amorphous InGaZnO4, O atom (bonded to 2 In, 1 Ga and 1 Zn; 3.43 Å from the defect) at an O vacancy holding one H (charge -1; as H on metal; the missing O was bonded to 1 In, 1 Ga and 1 Zn; nearest metals Ga at 1.4 Å, In at 1.7 Å, Zn at 2.2 Å, Zn at 3.3 Å and In at 3.5 Å) | LAK on r2SCAN geometries (remark: such values missed their lab check; a learned potential made the glass; metals trap two of the electrons, and in HSE06 such forms are almost never as stable as charge +1) | C_Q(¹⁷O) 3.51 MHz